hybrid DFT (HSE06) predicts that a neutral Rh-on-vanadium antisite (site 1 of 2) in Rh2V5Ta in P-4m2, no. 115 (32-atom supercell) has a D(E) averaged from about 0.4 eV below to about 0.4 eV above EF of 0.572 states/eV per atom.

hybrid DFT (HSE06) predicts that Cu6Ni3Co in C2, no. 5 has a D(E) averaged from about 0.4 eV below to about 0.4 eV above EF of 0.258 states/eV per atom, a spin polarisation of the electronic states near the Fermi level of -14.93 % and a maximum spin magnetic moment on a single atom of 2.169 μB.

DFT-PBEsol gives a Ge substitutional on Sn in cubic antiperovskite SnBa3N (1 in every 8 substituted) a D(E) averaged from about 0.4 eV below to about 0.4 eV above EF of 1.105 states/eV per atom.

DFT (r2SCAN) predicts that a neutral Pd-on-Ag antisite in AgPd2Sc in P4/mmm, no. 123 (32-atom supercell) has a D(E) averaged from about 0.4 eV below to about 0.4 eV above EF of 0.140 states/eV per atom.

optB88-vdW gives VTi2WC4 in R-3m, no. 166 a D(E) averaged from about 0.4 eV below to about 0.4 eV above EF of 0.381 states/eV per atom.

DFT (r2SCAN) predicts that Fe3LaGe2 in P63/mmc, no. 194 has a D(E) averaged from about 0.4 eV below to about 0.4 eV above EF of 0.626 states/eV per atom, a spin polarisation of the electronic states near the Fermi level of -26.89 % and a maximum spin magnetic moment on a single atom of 2.848 μB.

SG4 predicts that an As substitutional on Sb in Pt5Mg2Sb in Pbam, no. 55 (1 in every 4 substituted) has a D(E) averaged from about 0.4 eV below to about 0.4 eV above EF of 0.360 states/eV per atom.

DFT-PBEsol gives a neutral Zr monovacancy (17-fold site) in Zr5Ge3O in P63/mcm, no. 193 (36-atom supercell) a D(E) averaged from about 0.4 eV below to about 0.4 eV above EF of 0.431 states/eV per atom.

optPBE-vdW predicts that a neutral Sn monovacancy in SnCuCa in P31m, no. 157 (27-atom supercell) has a D(E) averaged from about 0.4 eV below to about 0.4 eV above EF of 0.528 states/eV per atom.

DFT-PBEsol predicts that InAgLaMg in F-43m, no. 216 has a D(E) averaged from about 0.4 eV below to about 0.4 eV above EF of 0.425 states/eV per atom.

DFT-PBEsol predicts that Al6Ni3NbTa2 in Cm, no. 8 has a D(E) averaged from about 0.4 eV below to about 0.4 eV above EF of 0.644 states/eV per atom.

DFT-PBEsol gives a neutral W-on-Zr antisite in WTa3Zr2C6 in P-3m1, no. 164 (36-atom supercell) a D(E) averaged from about 0.4 eV below to about 0.4 eV above EF of 0.320 states/eV per atom.